Calculated properties

formula, space group, system, functional, result
Sn2Te, P21/m, -, HSE12s+SOC, N(E) within ~0.4 eV of E_F 0.117 states/eV per atom
MoNiB2, P21/m, "(010) surface, 6.0 Å film", HSE06, N(E) within ~0.2 eV of E_F 0.310 states/eV per atom
tetragonal CoCaSb₂, "P4/nmm, #129", "(101)-oriented surface, 7.8 Å thick film", HSE06, magnetic moment 0.55 Bohr magnetons per atom
SrCoSi, P4/nmm, "(100) surface, 5.8 Å film", r2SCAN, ⟨d_NN⟩ 2.486 Å; extent of the slab's atomic coordinates along the surface normal 4.807 Å; minimum interatomic distance 2.200 Å